Calculated properties

HSE06-D3(BJ)//r2SCAN+rVV10 gives the reaction [C4H7O2]* + MoCl5 → Cl* + [C4H7O2]MoCl4 at a full inhibitor layer of butanoic acid (bound by nPrCOOH + OH* → C4H7O2* + H2O; 3.4 per nm²) on amorphous SiO2 with 4.1×10¹⁴ OH/cm² (lateral cell area: 1.45 nm²) (remark: not checked against measurements; one patch of a glass that a learned potential made; the slab has a lower form) an adsorbed-product state energy with respect to the isolated reactants of -0.97 eV.
transition-state theory on PBE0-D3(BJ) predicts that the gas-phase reaction SbH2Et → SbH + C2H6 (remark: not checked against measurements; the products need a change of spin) has a log10 of the high-pressure-limit rate constant in s⁻¹ at 200 °C of -5.7, a log10 of the high-pressure-limit rate constant in s⁻¹ at 300 °C of -2.4 and a log10 of the high-pressure-limit rate constant in s⁻¹ at 400 °C of 0.0.
LDA on rescaled PBEsol geometries predicts that the non-close-packed step running along [1-100] on the (0001) surface of Co (P63/mmc, no. 194) (non-reconstructed (11-28) vicinal with single-height steps separating terraces of width 4.9 Å, per-step average over the alternating pair) (remark: such dipoles came out smaller than the few measured ones) has a step-edge dipole p_step per unit cell along the step (positive if the work function drops) of 0.340 D.
PBEsol predicts that V(Rh)-mediated In(Rh) diffusion in face-centered cubic Rh (path: the lowest for long-range travel) (remark: this method missed its lab check) has a migration energy E_m at ΔV/V_0 = -1.5% (hydrostatic) of 2.204 eV, a migration energy E_m at ΔV/V_0 = +1.5% (hydrostatic) of 2.050 eV, a lowest migration barrier over all orientations under -2% biaxial strain in the (111) plane of 2.206 eV, a lowest migration barrier over all orientations under +2% biaxial strain in the (111) plane of 1.941 eV, an E_m under [100] uniaxial stress at -1% strain (most favourable orientation) of 2.074 eV and an E_m under [100] uniaxial stress at +1% strain (most favourable orientation) of 2.007 eV.
harmonic transition-state theory on optB88-vdW//rev-vdW-DF2 gives SiH3N(CH3)2* → SiH2N(CH3)2* + H* on Si-terminated HfSi(210) (b < c < a) (remark: the same calculation in rev-vdW-DF2 missed its lab check on barriers) a log10(k_1/s⁻¹), forward step, T = 200 °C of 12.6, a log10(k_1/s⁻¹), forward step, T = 300 °C of 12.7, a log10(k_1/s⁻¹), forward step, T = 400 °C of 12.8, a common logarithm of the rate constant of the back reaction in s⁻¹ per site, at 300 °C and unit coverages of 10.8 and a common logarithm of the reaction probability per molecule striking the surface from the gas at 300 °C of 0.0.
DD-RSH-CAM predicts that a Be substitutional on Sn (Be(Sn)) in alpha-SnO has a shortest Be–O bond length, q = 0 of 1.56 Å and a distance of the Be atom from the lattice site, charge 0 of 1.13 Å.
PBE0-D3(BJ)/SMD//B3LYP-D4 gives the formation of H2O and InCl2(OPH2)(H2O) from H2O2 and InCl2(PH2)(H2O) in aqueous solution (solutes in molecular (undissociated) form, 1 M in pure water, implicit solvation only) (remark: checked against only a few measurements) a ΔG of reaction (25 °C) of -269.6 kJ/mol.
rev-vdW-DF2 gives CH3OH adsorbed on Al/Sc-terminated Al3Sc(111) a ΔE_ZPE,ads of 0.04 eV, a net atoms-in-molecules (AIM) charge of the adsorbate of -0.05 e, a change in work function due to adsorption of one adsorbate per 1.16 nm² of -0.67 eV and a highest harmonic vibrational frequency of the adsorbate of 3567 1/cm.
r2SCAN gives an O atom (bonded to 4 In; 3.58 Å from the defect) at interstitial H (charge -1; as a hydroxyl; nearest metals In at 2.5 Å, In at 2.5 Å, In at 2.8 Å, In at 3.0 Å and In at 3.1 Å) in amorphous InGaO_x (In/Ga = 3/1) (remark: such values missed their lab check; a learned potential made the glass; it may ionize in a larger cell; metals trap two of the electrons, and in HSE06 such forms are almost never as stable as charge +1; includes a lasting rearrangement of the glass) a ¹⁷O NMR quadrupolar coupling parameter C_Q of 3.05 MHz and a η (EFG) of 0.55.
HSE06 on r2SCAN geometries gives a Zn atom (bonded to 4 O; 3.42 Å from the defect) at an O vacancy (charge 0; the missing O was bonded to 1 In, 2 Ga and 1 Zn; nearest metals Ga at 1.7 Å, Zn at 1.8 Å, In at 2.4 Å, Ga at 2.5 Å and Ga at 3.4 Å) in amorphous InGaZnO4 of low density (5.53 g/cm³) (remark: such values missed their lab check; a learned potential made the glass) an electric quadrupole interaction constant C_Q(⁶⁷Zn) of 29.9 MHz.
r2SCAN+rVV10 gives the reaction O-H* + Hf(NMe2)4 → O-Hf(NMe2)3* + HNMe2 (Hf(NMe2)4 = tetrakis(dimethylamido)hafnium) at a full inhibitor layer of acetylacetone (enol) (bound by Hacac + OH* → C5H7O2* + H2O; 3.3 per nm²), less one molecule per cell, on amorphous HfO2 with 6.7 OH per nm² (1.19 nm² cell) (remark: not checked against measurements; a surface atom is drawn up, over an unknown barrier; one patch of a glass that a learned potential made) an adsorbed-product state energy with respect to the isolated reactants of -0.38 eV and a ΔE_rxn (separated reactants → separated products) of 0.25 eV.
r2SCAN+rVV10 predicts that Si-substituted Pca2₁ ZrO2, 6.25% of cation sites ((111) film with ε_xx = ε_yy = +1% in the film plane, one quasirandom Zr30Si2O64 supercell, monodomain, index 1 for the long axis, index 3 for the polarization direction relative to fluorite) (remark: not checked against measurements; the polar phase is strongly distorted) has a second-order elastic constant C44 of 73 GPa, a second-order elastic constant C55 of 16 GPa and a second-order elastic constant C66 of 71 GPa.
PBEsol gives GaN with 8.33% cation-site Gd doping in the layered-hexagonal (h-BN-type) phase, layers held planar (+3% biaxial strain relative to the wurtzite phase's (0001) plane, one Ga44Gd4N48 SQS cell) (remark: not checked against measurements) an energy relative to the wz film of 358.2 meV per formula unit.
DD-PBE0 predicts that O interstitial in amorphous In-Ga-Zn-O (In:Ga:Zn = 5:1:6) (at a site where it rests at charge 0 as a peroxide ion, with O bonded to Zn at 2.15 Å, In at 2.26 Å, Zn at 2.45 Å, and O bonded to Zn at 2.01 Å, In at 2.23 Å, Ga at 2.32 Å) (remark: a learned potential made the glass; not checked against measurements, and a related check on crystals missed; a single hole may be bound too weakly; one site in one model; includes a lasting rearrangement of the glass) has a correlation energy U including structural relaxation of -1.36 eV.
PBEsol gives the band of the antisymmetric N-H stretch of weakly hydrogen-bonded NH2 bonded to Si (2 modes per cell) at the reacting site after the step N-H* + Hf(MeCp)2Me(OMe) → N-Hf(MeCp)2(OMe)* + CH4 on β-Si3N4(0001) surface terminated with 6.0 NH2 and 6.0 NH per nm² (lateral cell size 1.5 nm²) (remark: not checked against measurements; the product may have lower forms) an infrared intensity I_⊥ (per cell, field perpendicular to the surface plane) of 44 km/mol.
r2SCAN gives a complex of a S substitutional and a Ni interstitial (S(Si)–Ni(i)) in Si-I (net magnetization 0 μB (q = +2), 1 μB (q = +1)) (remark: other motions may carry the capture; such barriers missed their lab check, and real ones can be far lower) a Marcus barrier height for electron trapping at the defect with charge +2 of 1.19 eV.
scalar-relativistic ωB97M-V predicts that a neutral H atom interacting with a neutral Sb atom in vacuum (energies in the center-of-mass system, classical scattering by the repulsive branch of the lowest state identified) (remark: not checked against measurements) has an elastic momentum-transfer cross section Q_m at 100 eV of 1.18 Å², an elastic momentum-transfer cross section Q_m at 300 eV of 0.550 Å², an elastic momentum-transfer cross section Q_m at 1000 eV of 0.204 Å² and an elastic momentum-transfer cross section Q_m at 3000 eV of 0.0654 Å².
r2SCAN+rVV10 predicts that N adatom on clean Ir(111) (at an adsorbate coverage of 0.98 per square nanometre) has a net QTAIM charge of the adsorbate of -0.79 e, an adsorbate-induced work function change of 0.02 eV and an adsorbate spin magnetic moment from Hirshfeld partitioning (absolute value) of 0.00 Bohr magnetons.
r2SCAN+rVV10 predicts that an orthorhombic (Pca2_1) ZrO2(001) ferroelectric capacitor with Mo(110) electrodes at zero bias (4 cation planes thick, bcc Mo strained to fit the film, abrupt single-domain model, polarization counted from cubic fluorite, polarity named as it started, planes counted from the interface that the polarization points away from) (remark: not checked against measurements; the film didn't stay uniform, so its phase and any polarization are only the starting ones) has an out-of-plane polar offset Δz(cation–anion) at cation plane 2 of 0.24 Å and an out-of-plane polar offset Δz(cation–anion) at cation plane 3 of 0.23 Å.
r2SCAN on r2SCAN+rVV10 geometries predicts that the reaction Zr-O + H2 → Zr-H + H-O of one molecule with one Zr-O bond in non-crystalline ZrO2 (scission of a representative 2.13 Å bond, with 6 O around the attacked zirconium and 3 Zr around the leaving oxygen, whose other bonds lie 110° and 143° from it) (remark: the same calculation in r2SCAN+rVV10 missed its lab check on reaction energies; a learned potential made the glass; other bonds change too; the search is unsure in glasses with a metal; the attacked bond doesn't fully break) has a net reaction energy E_rxn (reference: molecule in vacuum and empty glass matrix, negative values favorable) of 1.68 eV.
HSE06 on r2SCAN+rVV10 geometries gives wz-AlN with a cation-site Sc concentration of 25% ((0001) thin film, in-plane biaxial strain +3%, one Al36Sc12N48 quasirandom supercell, homogeneous ferroelectric switching along the path through the planar h-BN-like configuration) (remark: not checked against measurements) an activation barrier for ferroelectric switching of 101.2 meV per formula unit.
transition-state theory on rev-vdW-DF2//r2SCAN+rVV10 predicts that the reaction MoCl5 → MoCl4* + Cl* at a full inhibitor layer of 1-hexyne (bound by BuCCH → C6H9* + ½ H2; 5.4 per nm²), less one molecule per cell, on pristine W(110) (1.48 nm² periodic slab, gas held at 10 Pa) (remark: not checked against measurements; an unconfirmed saddle; other bonds change too; the inhibitors move aside, over an unknown barrier; the top may be a constrained point on the way into the layer; with estimated vibrations) has a decadic logarithm of the reverse reaction rate constant, k in s⁻¹, at 400 °C of 11.4.
r2SCAN+rVV10//rev-vdW-DF2 gives SiCl2F on the Co/Si-terminated (100) surface of CoSi (remark: the same calculation in rev-vdW-DF2 missed its lab check; the slab's lower magnetic state isn't used) a formation energy ΔE_f with respect to gaseous HF, SiH4, HCl and H2 of -4.44 eV.
LAK + Landauer transport gives the Σ39 (752)[-111] symmetric tilt grain boundary in fcc Cu (remark: the same calculation in r2SCAN missed its lab check) a Sharvin-corrected specific resistance of 0.151 fΩ m², a mean electron reflection probability of 14.8 % and a specific Landauer conductance (per unit area) of 0.9789 ×10¹⁵ S/m².
transition-state theory on r2SCAN+rVV10 predicts that H2 adsorbed on bare cubic TaN(100), distorted (1.54 nm² periodic slab, gas held at 10 Pa) (remark: not checked against measurements; a structure isn't fully relaxed; the ideal slab's distortion is peculiar to this cell) has a log10 of the equilibrium fractional coverage by the intact molecule at 250 °C, ignoring reactions of -8.3.
B2GP-PLYP-D3(BJ)//ωB97X-D3(BJ) predicts that Cl⁺ fragment ion production via e⁻ + TiH3Cl → TiH3 + Cl⁺ + 2e⁻ in the gas phase (remark: not checked against measurements) has a thermodynamic threshold energy at 0 K of 17.38 eV.
rev-vdW-DF2 gives the VSi2(10-10) surface (P6222, no. 180) (outer planes as cut: V2/Si/Si2/V at depths of 0.0/0.7/1.3/2.0 Å) (remark: not checked against measurements) an E_surf (at mid-range chemical potentials) of 3.4 J m-2, an E_surf (Si-poor limit) of 3.2 J m-2 and an E_surf (Si-rich limit) of 3.5 J m-2.
transition-state theory with Eckart tunneling on PW6B95-D3(BJ)//ωB97X-D3(BJ) predicts that the gas-phase reaction WCl5 + cyclo[NHSiH2NHSiH2] → W(cyclo[NSiH2NHSiH2])Cl4 + HCl (second reactant: a molecular model of a silazane ring of two Si; surface modeled: silicon nitride) (remark: not checked against measurements; a structure keeps a stray imaginary mode; overstated, as the saddle lies below the reactants; strong spin-orbit coupling is left out) has a log₁₀ of the second-order rate constant (cm³ molecule⁻¹ s⁻¹) in the infinite-pressure limit at 100 °C of -13.4, a log₁₀ of the second-order rate constant (cm³ molecule⁻¹ s⁻¹) in the infinite-pressure limit at 200 °C of -13.7, a log₁₀ of the second-order rate constant (cm³ molecule⁻¹ s⁻¹) in the infinite-pressure limit at 300 °C of -13.9 and a log₁₀ of the second-order rate constant (cm³ molecule⁻¹ s⁻¹) in the infinite-pressure limit at 400 °C of -14.0.
PBEsol gives Zn(i) migration in cuprite Cu2O (path: the lowest for long-range travel, charge 0) (remark: a rival form or path lies close; not checked against measurements) a lowest principal value of the migration dipole tensor, P_saddle − ⟨P_ground⟩ with the ground state averaged over its orientations (positive when it dilates the lattice) of 0.9 eV, an intermediate principal value of the saddle-point elastic dipole tensor relative to the orientation-averaged ground state (positive = expansive) of 3.9 eV and a maximum eigenvalue of the elastic dipole difference P_saddle − ⟨P_gs⟩, with ⟨ ⟩ the average over orientations (positive = expansive) of 7.1 eV.
rev-vdW-DF2 on r2SCAN+rVV10 geometries gives one Cl2 molecule in fluorosilicate glass (SiOF) with 7% F (modelled as Si36F8O68) (at one cell's lowest site, centred 3.03 Å from the nearest atom of the undisturbed glass, closest contact Cl to O 2.97 Å) (remark: not checked against measurements; the glass is a bond-switching model) an incorporation energy E_inc (free-gas reference, negative means bound) of -0.42 eV.
ωB97X-D3(BJ) predicts that gaseous RuBr3 (name: ruthenium tribromide) has a Hirshfeld charge on Ru of 0.40 e, an algebraically smallest Hirshfeld charge of an individual bromine atom of -0.16 e, a most positive bromine Hirshfeld atomic charge of -0.08 e, a Hirshfeld spin population on the Ru atom of 2.32, a minimum Hirshfeld spin population on any Br atom of 0.22 and a maximum Hirshfeld spin population ρ_s(Br) of 0.23.
r2SCAN + T-matrix gives a Pt substitutional on Si (Pt(Si)) in 4H-SiC (P63mc, no. 186) (4H, Si(h) site, charge state -1, 3 unpaired electrons) (remark: not checked against measurements; the defect's scattering is probably a little low; a weak resonance can come from the cell's size; leaves out scattering by the defect's spin or reorientation) a phonon-scattering resonance frequency f_res of 3.0 THz.